1. trigonal CdMnTeO6 (space group P312): r2SCAN+U shear elastic modulus 59 GPa, E 155 GPa
2. monoclinic VSbO5 (space group C2/c): r2SCAN+U formation energy from the elements -1.9 eV atom⁻¹
3. monoclinic K3HgInTeS3 (space group P2_1/c), (100) face: r²SCAN surface energy 0.2 J/m²
4. cubic K12SiTe3F10 (space group Im-3m): G0W0 from r2SCAN, before the exciton computed G₀W₀ quasiparticle gap (excitonic effects neglected) 4.85 eV
5. orthorhombic CsBa4Sn4 (space group Pmmn): r2SCAN+rVV10 average surface energy γ_avg of the Wulff particle 0.21 J/m², dominant facet family's share of the equilibrium crystal shape (ECS) area 70 %, flatness of the Wulff construction 4, equilibrium crystal shape (ECS) elongation 1.3, nanoparticle formation energy (size 5 nm) -0.631 eV atom⁻¹
6. orthorhombic Rb2CuVS4 (space group Fddd): r2SCAN+rVV10 average surface energy γ_avg of the Wulff particle 0.32 J/m², dominant facet family's share of the equilibrium crystal shape (ECS) area 40 %, flatness of the Wulff construction 1.36, equilibrium crystal shape (ECS) elongation 2.8, particle sphericity from the Wulff construction 0.78, nanoparticle formation energy (size 5 nm) -1.122 eV atom⁻¹
7. hexagonal ErPt (space group P6_3/mmc): GGA-PBEsol average vacancy-set energy 2.10 eV
8. tetragonal BaCu4O4 (space group P4/nbm), (221) face: r²SCAN work function Φ 4.4 eV
9. tetragonal Cs2NaYH3F3 (space group P4/mmm): r²SCAN compression modulus 27 GPa
10. tetragonal CrMoO4 (space group I4_1md): r2SCAN+U computed smallest direct gap 1.29 eV
11. monoclinic LiNiO2 (space group C2/m), neutral oxygen vacancy defect, oxygen chemical potential at its upper limit: r2SCAN+U formation energy E_f 2.3 eV
12. (N2)(N2O4) (space group P21/c): r2SCAN+rVV10 shear elastic modulus 3 GPa, E 7 GPa
13. tetragonal Co6Pt18BP3 (space group P4/mmm): r²SCAN mass density 16.35 g/cm^3, signed distance to the hull of all other phases (positive above) 36 meV atom⁻¹
14. orthorhombic ordered Mg0.5Cd0.5InAsTe (space group Pmn2_1): r²SCAN mass density 5.12 g/cm^3, signed distance to the hull of all other phases (positive above) 31 meV atom⁻¹, atomisation energy per atom 2.80 eV atom⁻¹
15. orthorhombic ThTcCoSi2 (space group Cccm), (311) face: r²SCAN surface energy 1.7 J/m²
16. Zr13Hg6N8 (space group P-3m1), (0001) surface: r²SCAN (remark: on (0001), nearest to Hg) r2SCAN activation energy for dissociation of adsorbed H2O 1.37 eV, r2SCAN activation energy for H2O dissociation from the gas phase 1.10 eV, E_TS(H2O dissociation, r²SCAN) 1.10 eV
17. rutile SnO2 (space group P4_2/mnm), interstitial hydrogen: the study of a defect in DD-RSH-CAM (with r2SCAN+rVV10's lattice and size correction) DD-RSH-CAM formation energy of H_i⁺ at the VBM referenced to H2 gas -3.10 eV
18. Tl6AgBa14F46 (space group P-3): r²SCAN magnetic moment per atom 0.0 μB per atom
19. rhombohedral Gd6WO12 (space group R-3), (21-31) face: r²SCAN surface energy 0.9 J/m²
20. Li7TaO6 (space group P-1): r2SCAN+rVV10 volume 9 Å^3/atom
21. trigonal SrMg2F6 (space group P-31m): HSE computed smallest direct gap 9.48 eV
22. LiAsTeO6 (space group P42nm), (100) surface: HSE06, with the vacuum from r2SCAN+rVV10 ionization energy (HSE06) 9.65 eV, electron affinity χ of the lowest-energy surface calculated with HSE06 6.91 eV
23. Sr2ScAsO6 (space group Fm-3m): HSE computed smallest direct gap 5.33 eV
24. hexagonal Ge2TaMoN5 (space group P-6m2): r²SCAN volume 11 Å^3/atom